low-density amorphous InGaZnO4 (5.24 g/cm³), O atom (neighbours Ga at 1.89 Å (which has 4 O), Ga at 1.96 Å (4 O), Ga at 2.01 Å (4 O); 1.77 Å from the defect) at an O vacancy (charge +2; the missing O was bonded to 2 Ga and 1 Zn; nearest metals Ga at 1.8 Å, Ga at 2.0 Å, Zn at 2.3 Å, Zn at 3.0 Å and Zn at 3.7 Å) | HSE06 ΔSCF on r2SCAN geometries (remark: not checked against measurements; a learned potential made the glass; includes a lasting rearrangement of the glass; without the cell's charged background, about 0.2 eV higher per unit of positive charge) | O 1s BE shift vs. mean O BE of the defect-free film 0.74 eV
gas-phase ion-pair formation e⁻ + GeH3(SiMe3) → GeH3⁻ + SiMe3⁺ + e⁻ | B2GP-PLYP-D3(BJ)//ωB97X-D3(BJ) (remark: not checked against measurements) | 0 K thermochemical threshold energy 7.90 eV
clean anatase-TiO2(101) slab, O atom (in Cl3MoO; bonded to Mo, and to Ti of the surface) of reacted MoOCl4 (split into Cl3MoO (on O and Ti) and Cl (on Ti)), adsorption density 0.86 nm⁻² | PBEsol ΔSCF on r2SCAN+rVV10 geometries (remark: its lab check passed, but had no case like this; other products may be lower) | EB(O 1s) (adsorbate-free surface E_vac = 0, calibrated to one experimental line) 537.15 eV | ΔEB(O 1s) relative to the substrate line 1.49 eV
amorphous SiO2 with 4.1 OH per nm², tris(dimethylamino)silane adsorbed on a full inhibitor layer of (dimethylamino)trimethylsilane (bound by SiMe3(NMe2) + H* → SiC3H9* + C2H7N; 2.8 per nm²), less one molecule per cell,, 1.45 nm² cell | transition-state theory on ωB97M-V//r2SCAN+rVV10 (remark: not checked against measurements; one patch of a glass that a learned potential made; the slab has a lower form; with estimated vibrations) | Ea(molecular desorption, 250 °C) in the Arrhenius rate law 0.69 eV | base-10 logarithm of the rate constant for desorption of the intact molecule in s⁻¹ at 150 °C 10.1 | base-10 logarithm of the rate constant for desorption of the intact molecule in s⁻¹ at 250 °C 11.7 | base-10 logarithm of the rate constant for desorption of the intact molecule in s⁻¹ at 350 °C 12.7
w-AlN:In with In at 25% of cation sites, located in every other (0001) cation plane, variable-cell relaxation to zero stress, Al36In12N48 supercell | DFT (LDA) | longitudinal sound velocity v33^D 9.00 km/s
BAs [#216], Sb substituting for As at the (111) coherent twin boundary, ortho-twin, in the 0 charge state | HSE06 on r2SCAN geometries (VASP) (remark: not checked against measurements) | ΔE_seg (site adjacent to the fault plane, nearest position, negative = segregation favored) -0.060 eV
rutile TiO2 with 4 Sc for Ti and 4 Ta for Ti in 8 formula units, lowest arrangement found, stress-free, space group P-421m | r2SCAN+rVV10 (remark: not checked against measurements) | O-projected weight of the valence band edge 1 | normalised weight w_Ta at the conduction band edge 0.67 | normalised weight w_Sc at the conduction band edge 0.23 | normalised weight w_O at the conduction band edge 0.09
gaseous Co(triaz)2, triaz: 1,3-diisopropyltriazenido | ωB97M(2)//PBE0-D3(BJ) (remark: a ground state's spin is unsure) | energy of the doublet relative to the quartet -30.4 kJ/mol
β-Si3N4, germanium substituting for silicon (GeSi), charge state -1, total spin 1/2, point group approx. Cs | PBEsol on HSE06 geometries (remark: this charge is never the stable one) | sum of Ge atomic spin populations 0.30 electrons | sum of N atomic spin populations 0.49 electrons | sum of Si atomic spin populations 0.20 electrons
formation of SiCl3* and SiCl2* from SiCl2SiCl3* on (021)-oriented C49-TiSi2 with silicon termination (axis convention a < c < b) | r2SCAN+rVV10//rev-vdW-DF2 (remark: not checked against measurements) | ΔEr (each adsorbed species calculated separately) -0.71 eV
amorphous Ga-Zn-O with Ga:Zn = 1:1, Ga atom (with a share of the trapped electrons; neighbours O at 1.88, 1.90 and 1.94 Å; nearest metal Ga at 2.41 Å; 4.46 Å from the defect) at interstitial H (charge -1; as a hydroxyl; nearest metals Ga at 2.4 Å, Ga at 2.5 Å, Zn at 2.5 Å, Ga at 2.7 Å and Ga at 2.9 Å) | r2SCAN ΔSCF (remark: not checked against measurements; a learned potential made the glass; metals trap two of the electrons, and in HSE06 such forms are almost never as stable as charge +1; includes a lasting rearrangement of the glass; without the cell's charged background, about 0.2 eV higher per unit of positive charge) | Ga 2p BE shift vs. mean Ga BE of the defect-free film -0.12 eV
Ta(CH3O)N(a) → Ta(CH3O)(a) + N(a) step on an ε-TaN(10-11) slab terminated by N | harmonic transition-state theory on r2SCAN+rVV10//rev-vdW-DF2 (remark: the same calculation in rev-vdW-DF2 missed its lab check on barriers; the saddle has no imaginary mode on a rigid slab) | base-10 logarithm of the forward reaction rate constant in s⁻¹ at 200 °C -2.4 | base-10 logarithm of the forward reaction rate constant in s⁻¹ at 300 °C 0.3 | base-10 logarithm of the forward reaction rate constant in s⁻¹ at 400 °C 2.2 | log10 of the reverse rate constant in s⁻¹ at 300 °C, per site at unit coverages 8.7
Si3H8 adsorbed on Ni-terminated δ-Ni2Si(100) (axes b < a < c) | optB88-vdW//rev-vdW-DF2 (remark: the same calculation in rev-vdW-DF2 missed its lab check on binding energies; an adsorbate has partly split) | harmonic Gibbs free energy of adsorption at 10 Pa and 200 °C -1.80 eV | harmonic Gibbs free energy of adsorption at 10 Pa and 300 °C -1.49 eV | harmonic Gibbs free energy of adsorption at 10 Pa and 400 °C -1.19 eV
a-SiN:H with 20 at.% H (Si44N62H26 model), reaction Si-H + H2 → Si-H + H2 of one molecule with one Si-H bond, for a single site chosen for its low-energy transition state, bond length 1.49 Å, the Si under attack bound to 1 H and 3 N and the departing H to 1 Si | transition-state theory on r2SCAN+rVV10 (remark: not checked against measurements; the glass is a bond-switching model; other bonds change too; no tunnelling or back reaction) | log10 of the attempt frequency in s⁻¹ at 900 °C, including the zero-point energy factor 11.8
o-Hf0.5Zr0.5O2(100) on a-SiO2, Zr atom (bonded to 7 O at 2.03 to 2.26 Å; 5.4 Å from the defect's centre; 6.3 Å into the orthorhombic Hf0.5Zr0.5O2 from the interface) at interstitial H (charge +1; 2.2 Å into the orthorhombic Hf0.5Zr0.5O2 from the interface) in a stack | hybrid DFT (HSE06) (remark: one small model of the interface; the alloy is an ordered stand-in) | IAO atomic charge of zirconium in the electronic ground state 1.62 e
amorphous phase of In-Ga-Zn-O with 2:2:1 cation stoichiometry, O atom (bonded to 1 In and 2 Ga at 1.82 to 2.31 Å), defect-free, melt-quenched sample 2 | r2SCAN with semicore states (remark: such values missed their lab check; a learned potential made the glass; the sign means little, as η is near 1) | oxygen-17 quadrupolar coupling C_Q 3.68 MHz
Ni3AuSi6 [#166], r2SCAN lattice parameters and atomic positions | DFT (PBEsol) | ρ₀λ product along a (constant mean free path approximation) 12.7 ×10⁻¹⁶ Ω m² | product of bulk resistivity and electron mean free path for current along c, with constant mean free path 58.0 ×10⁻¹⁶ Ω m² | ρ×λ figure of merit (constant mean free path, from the isotropic average of the conductivity tensor) 17.2 ×10⁻¹⁶ Ω m²
reaction Rh(acac)(cod)* + H* → Rh(cod)* + Hacac* on Rh(111), Hacac: acetylacetone (enol), acac: acetylacetonate, cod: 1,5-cyclooctadiene | harmonic transition-state theory on rev-vdW-DF2 (remark: this method missed its lab check on barriers; the path may rise further; a lower path, on which other bonds change too, may exist; only an estimate, as no saddle converged) | base-10 logarithm of the per-site forward rate constant in s⁻¹ at 200 °C and unit coverages -1.3 | base-10 logarithm of the per-site forward rate constant in s⁻¹ at 300 °C and unit coverages 1.6 | base-10 logarithm of the per-site forward rate constant in s⁻¹ at 400 °C and unit coverages 3.6 | log10 of the reverse rate constant in s⁻¹ at 300 °C, per site at unit coverages 2.7
PtAl2 [#225], migration of the hydrogen interstitial, at the top of the highest barrier on the 3D diffusion pathway, 2 Al and 2 Pt neighboring H | DFT (r2SCAN) (remark: rough, from a coarse k-mesh) | relaxation volume 3.7 Å3
LaNi5P3 [#63], after r2SCAN structural relaxation, unit cell with a < c < b | DFT (r2SCAN) | ballistic conductance per unit area across the (001) plane 0.373 ×10¹⁵ S/m² | ballistic conductance per unit area across the (100) plane 0.467 ×10¹⁵ S/m² | ballistic conductance per unit area across the (010) plane 0.366 ×10¹⁵ S/m² | ballistic conductance per unit area across the (110) plane 0.462 ×10¹⁵ S/m² | ballistic conductance per unit area across the (101) plane 0.468 ×10¹⁵ S/m² | ballistic conductance per unit area across the (011) plane 0.393 ×10¹⁵ S/m²
gas-phase reaction BCl2(OMe) → BCl2 + OMe | a collision-limit estimate on PBE0-D3(BJ) (remark: not checked against measurements) | upper limit of log10 k∞ (k∞ in s⁻¹) at 200 °C -40.9 | upper limit of log10 k∞ (k∞ in s⁻¹) at 300 °C -30.5 | upper limit of log10 k∞ (k∞ in s⁻¹) at 400 °C -23.2
oxygen interstitial in a TiN(001)/amorphous ZrO2/TiN(001) sandwich with 5.2 additional oxygen atoms per nm², 1.9 Å from the outermost electrode layer at interface 1, areal density 8.6×10¹³ cm⁻² | LAK (remark: one site in one model; not checked against measurements) | formation energy with EF at the electrode Fermi level, relative to O2 molecules -0.98 eV
first transition state in the aqueous oxidation of the Si-C bond of SiF3-CH3 (a cluster model of a low-k organosilicate) by H2O2 with F⁻, 3 further explicit waters, etchant at 1 mol/L, its parts already together, multistep oxidation; at this point: Si-O forms and H transfer | ωB97M-V/SMD//B3LYP-D4 | Wiberg bond index of the Si–C bond to the leaving group 0.83 | IAO-derived charge of the silicon center 1.96 e | partial charge on the leaving carbon from intrinsic atomic orbital analysis -0.94 e | Wiberg bond index (WBI) for the incipient Si–O bond 0.22
bare Mo(110), reaction MoCl5 → MoCl4* + Cl* at a full inhibitor layer of (dimethylamino)trimethylsilane (bound by SiMe3(NMe2) → SiC5H14N* + ½ H2; 2.0 per nm²), less one molecule per cell,, 1.54 nm² cell, gas at 10 Pa | transition-state theory on optB88-vdW//r2SCAN+rVV10 (remark: not checked against measurements; an upper limit; with estimated vibrations) | base-10 logarithm of the reactive sticking coefficient, 400 °C 0.0
the gas-phase reaction Ru(C6H6) + Si(NH2)4 → RuH(NHSi(NH2)3)(C6H6), second reactant: a molecular model of an amino group; surface modeled: silicon nitride | PBE0-D3(BJ)//ωB97X-D3(BJ) (ωB97X-V for some structures) (remark: not checked against measurements; another of the model's groups binds in the highest saddle, which may lie too low) | ΔH‡ (298 K, triplet path, vs. separated reactants) 1.7 kJ/mol
gaseous RuO2I, name: iododioxoruthenium | ωB97M-V//ωB97X-D3(BJ) | Ru 4d weight in the hole orbital created by vertical ionization 66 % | O 2p weight in the hole orbital created by vertical ionization 19 % | Ru 5s weight in the hole orbital created by vertical ionization 9 % | I 5p weight in the hole orbital created by vertical ionization 4 % | r_rms of the orbital vacated on vertical ionisation 1.3 angstrom
Si, oxygen–vacancy defect pair (O(i)–V(Si)), charge -1, spin 1/2, about C2v symmetry, nucleus: Si with 3 Si at 2.33 to 2.38 Å, with the most spin, mean of 2 alike | r2SCAN on HSE06 geometries (remark: the isotropic part lacks core polarization) | isotropic part of the ²⁹Si hyperfine tensor -394 MHz | anisotropic ²⁹Si hyperfine constant b (A∥ = a + 2b) -26.5 MHz
Ti-doped antipolar orthorhombic Pbca HfO2 with 9.38% of the cation sites occupied by Ti, 0 GPa, Hf29Ti3O64 quasirandom supercell, single configuration | HSE06 on r2SCAN+rVV10 geometries (remark: not checked against measurements) | shift of the highest occupied level from its position in the polar Pca2_1 phase, using anion alignment -0.11 eV | anion-aligned conduction band edge, with the polar Pca21 phase's conduction band edge as zero -0.11 eV
gas-phase dissociative electron attachment e⁻ + SnCl3(acac) → SnCl3⁻ + acac, acac: acetylacetonato | B2GP-PLYP-D3(BJ)//ωB97X-D3(BJ) (remark: not checked against measurements) | 0 K thermochemical threshold energy -0.91 eV
fluorite-type NiSi2, (001)-oriented single crystal, current in the (001) plane at 90° to [110], completely diffuse boundary scattering at the surfaces | r2SCAN + a Boltzmann size-effect model (remark: not checked against measurements; its bulk resistivity comes from a calculation that missed its lab check) | resistivity of a 5 nm wide square wire at 295 K 43.3 μΩ-cm | resistivity of a 10 nm wide square wire at 295 K 27.1 μΩ-cm | resistivity of a 20 nm wide square wire at 295 K 19.0 μΩ-cm
Mn at the (11-23)[1-100] symmetric tilt grain boundary in hcp Ru, one solute atom per 0.83 nm² | DFT (r2SCAN) (remark: this method missed its lab check) | energy change on moving the solute from a substitutional site in bulk Ru to the most stable segregation site -0.63 eV
gas-phase reaction SiCpH3 → SiCpH2 + H | ωB97M(2)//PBE0-D3(BJ) | bond dissociation enthalpy at 298 K 386.0 kJ/mol